First-principles data

When a neutral native Al interstitial (Al<sub>i</sub>) in Sr<sub>4</sub>Mg<sub>3</sub>Al (P4/mmm) (32-atom cell) is calculated with HSE06 hybrid DFT, the DOS within ~0.4 eV of E<sub>F</sub> is 0.624 states/eV per atom. When Zr<sub>4</sub>Co (Ibam) is calculated with PET-OMat-S (machine-learned potential) (remark: without LO-TO splitting), the top zone-centre optical mode is 213 1/cm.